compound  space group  case  functional  result
CsH₂I  Pmmn  under biaxial strain of +1.6% in the (001) plane  DFT-PBEsol  lowest optical phonon at the zone centre (negative if imaginary) -131.5 cm⁻¹; mean electronic relative permittivity 2.906; long-wavelength refractive index (mean over directions) 1.705
MgPtSi  F4̄3m  -  DFT-r2SCAN  lowest optical phonon at the zone centre (negative if imaginary) 199.2 cm⁻¹
Pd₂Al  C2/m  -  DFT-PBEsol  lowest optical phonon at the zone centre (negative if imaginary) 84.60 cm⁻¹
Mo₂ZrN  Cmmm  -  MACE-MPA-0 (machine-learned potential)  lowest optical phonon at the zone centre (negative if imaginary) 55.57 cm⁻¹
Bi₂InO₄F  C2/m  -  SevenNet-0 (machine-learned potential)  lowest optical phonon at the zone centre (negative if imaginary) 53.25 cm⁻¹
Na₂BaSrP₂  P4̄m2  -  HISS  lowest optical phonon at the zone centre (negative if imaginary) 67.56 cm⁻¹
CsAgC₂  P4/mmm  -  DFT-HSE06  lowest optical phonon at the zone centre (negative if imaginary) 33.14 cm⁻¹
VSi₂ (vanadium disilicide)  P6₂22  in the HfSi₂ lattice  DFT-PBEsol  lowest optical phonon at the zone centre (negative if imaginary) 139.9 cm⁻¹
Ni₃Sb  Pm3̄m  -  HISS  lowest optical phonon at the zone centre (negative if imaginary) 157.3 cm⁻¹
Na2SnGeCl6  R3  -  DFT-r2SCAN  lowest optical phonon at the zone centre (negative if imaginary) 41.92 cm⁻¹; mean electronic relative permittivity 2.820; long-wavelength refractive index (mean over directions) 1.679; birefringence (extraordinary less ordinary index) -0.022
Pt2CoAl3  P4/mmm  +1.5% uniaxial strain along [110], other dimensions held  DFT-r2SCAN  lowest optical phonon at the zone centre (negative if imaginary) 47.30 cm⁻¹
TiMoGeC₃  P3m1  under biaxial strain of +1.6% in the (0001) plane  DFT-r2SCAN  lowest optical phonon at the zone centre (negative if imaginary) 65.38 cm⁻¹
In₂GaP₃  R3  -  DFT-HSE06  lowest optical phonon at the zone centre (negative if imaginary) 61.74 cm⁻¹
NaTlZnS₂  C2/m  in the NaTlCdS₂ lattice  DFT-PBEsol  lowest optical phonon at the zone centre (negative if imaginary) 32.90 cm⁻¹
Zn2HfO4  C2/m  +1% biaxial strain in the (010) plane, other dimensions held  DFT-PBEsol  lowest optical phonon at the zone centre (negative if imaginary) 82.85 cm⁻¹
ZrSnSSe₃  P3m1  at p = 1 GPa  r²SCAN+D3(BJ)  lowest optical phonon at the zone centre (negative if imaginary) 27.27 cm⁻¹